## Li5MgPb3 (P3m1)
DFT-r2SCAN results
formation enthalpy: -0.30 eV atom⁻¹

## GaLiO6Si2 clinopyroxene (C2/c, no. 15)
DFT-HSE06 results
formation enthalpy: -2.59 eV atom⁻¹